Task: estimate the PET-OMAD-S (machine-learned potential) result for the (010) surface of Mg2Cd3STe4 (space group Cm) (9.0 Å film).
Answer: surface energy σ 0.30 J m⁻²

Q: What does HSE give for the (100) surface of V2PtSi2 (space group P4/mbm) (9.3 Å film) (remark: doubtful: it includes the strain energy of another functional's geometry)?
A: The surface energy σ is 2.37 J m⁻².

Q: What does GGA-PBEsol give for the α-cesium perrhenate(001) surface (11.0 Å film)?
A: The surface energy σ is 0.12 J m⁻².

In experiments on Ni (Fm-3m), the mean surface energy is 1.86 J/m².
Task: estimate the r²SCAN result for the face-centered cubic nickel(111) surface (10.0 Å film) (remark: doubtful: it includes the strain energy of another functional's geometry).
Answer: surface energy σ 2.11 J m⁻²

Task: estimate the r²SCAN result for the tetragonal Nb₅In(110) surface (space group P4/mmm) (7.2 Å film).
Answer: surface energy σ 2.09 J m⁻²

Q: What does LDA give for the orthorhombic Mo₂CoB₂(100) surface (space group Immm) (6.3 Å film) (remark: doubtful: it includes the strain energy of another functional's geometry)?
A: The surface energy σ is 4.49 J m⁻².

Q: What does LDA give for the rhombohedral Cd₄ZnS₅(11-20) surface (space group R3m) (6.1 Å film) (remark: doubtful: it includes the strain energy of another functional's geometry)?
A: The surface energy σ is 0.60 J m⁻².

Task: estimate the LDA result for the orthorhombic Mg₂MnSe₃(100) surface (space group Imm2) (6.3 Å film) (remark: not the ground state; doubtful: it includes the strain energy of another functional's geometry).
Answer: surface energy σ 0.64 J m⁻²

Q: What does HSE give for the orthorhombic MgLa₃Al(001) surface (space group Cmcm) (8.2 Å film) (remark: doubtful: it includes the strain energy of another functional's geometry)?
A: The surface energy σ is 0.78 J m⁻².

Q: What does r²SCAN give for the monoclinic IrBiP(010) surface (space group P2₁/c) (9.4 Å film)?
A: The surface energy σ is 1.11 J m⁻².

Task: estimate the WC result for the monoclinic Pd₃AgTe(010) surface (space group P2₁/m) (7.1 Å film) (remark: doubtful: it includes the strain energy of another functional's geometry).
Answer: surface energy σ 1.14 J m⁻²

Q: What does SOGGA give for the orthorhombic silver trifluoride(001) surface (space group Pnma) (8.4 Å film) (remark: doubtful: it includes the strain energy of another functional's geometry)?
A: The surface energy σ is 0.39 J m⁻².

Q: What does LDA give for the monoclinic Mg₄CuGa(001) surface (space group C2/c) (7.2 Å film) (remark: doubtful: it includes the strain energy of another functional's geometry)?
A: The surface energy σ is 1.15 J m⁻².

Task: estimate the r2SCAN+SOC result for the (100) surface of HfRhPtIn (space group I-4m2) (4.2 Å film) (remark: doubtful: it includes the strain energy of another functional's geometry).
Answer: surface energy σ 1.66 J m⁻²

Q: What does HSE give for the tetragonal CaAu₂GaAl(100) surface (space group I-4m2) (6.2 Å film) (remark: doubtful: it includes the strain energy of another functional's geometry)?
A: The surface energy σ is 0.97 J m⁻².

Task: estimate the PET-OMAD-S (machine-learned potential) result for the (010) surface of BaZn2Sb2 (space group Pnma) (6.7 Å film).
Answer: surface energy σ 0.51 J m⁻²